Compound  System  Method  Remark  Result
Si0.5Ge0.5(100)-(2×1), with one H on each dimer atom  band of the torsion of CH3 bonded to C (mixed with the motion of the slab's own bonds; one mode per cell) at the reacting site after the step Si-H* + Hf(NEtMe)4 → Si-Hf(NEtMe)3* + HNEtMe, 1.2 nm² cell  rev-vdW-DF2  not checked against measurements; one random arrangement of the alloy; the product may have lower forms; less sure, as it couples to atoms that were held  IR intensity per cell from the dynamic dipole normal to the surface 0.1 km/mol
alpha-cristobalite SiO2 (101) surface carrying 4.9 × 10¹⁴ single silanols/cm²  band of the O-H stretch of weakly hydrogen-bonded OH bonded to Si (the 3rd highest in wavenumber of 3 such; one mode per cell) at the reacting site after the step Hf-O-H* + HfCl4 → Hf-O-HfCl3* + HCl (earlier: HfCl4 binds at O-H and loses Cl as HCl, then H2O replaces the grafted group's Cl with OH, releasing HCl (three times)), in-plane cell area of 1.6 nm²  PBEsol  not checked against measurements; the product may have lower forms  IR intensity per cell from the dynamic dipole normal to the surface 310 km/mol
bare monoclinic ZrO2(-111)  band of the antisymmetric C-H stretch of CH3 bonded to N (the higher in wavenumber of 2 such; one mode per cell) at the reacting site after the step SiMe3(NMe2) → SiMe3* + NMe2*, 1.3 nm² cell  r2SCAN+rVV10  not checked against measurements; the product may have lower forms  IR intensity per cell from the dynamic dipole normal to the surface 3.7 km/mol
Si(110) surface with all other sites capped by H  band of the Ge-Si stretch of SiH2 bonded to Cl and Ge (one mode per cell) at the reacting site after the step SiH2Cl2(g) → SiH2Cl* + Cl* (at two bonded surface atoms (bare Si and bare Ge)), in-plane cell area of 1.3 nm²  PBEsol  not checked against measurements; the product may have lower forms; less sure, as it couples to atoms that were held; rough, from few k-points  IR intensity per cell summed over both in-plane directions 0.9 km/mol